Computed values

rhombohedral potassium terbium sulfide (KTbS₂) (space group R3̄m, rhombohedral)
functional: DFT-r2SCAN
formation energy per atom: -2.19 eV/atom

monoclinic Zr₂Sc₄SiN₈ (space group C2/m, monoclinic)
functional: DFT-r2SCAN
formation energy per atom: -1.72 eV/atom